Computed values

We ran HSE06 on r2SCAN geometries on an O atom (bonded to 3 Ga; 3.07 Å from the defect) at an O vacancy (charge +2; the missing O was bonded to 2 Ga and 1 Zn; nearest metals Zn at 2.6 Å, Zn at 3.0 Å, Ga at 3.1 Å, Ga at 3.2 Å and Ga at 3.6 Å) in amorphous gallium zinc oxide with an atomic Ga:Zn ratio of 2:1 (remark: such values missed their lab check; a learned potential made the glass) and found that its C_Q(¹⁷O) is 6.24 MHz.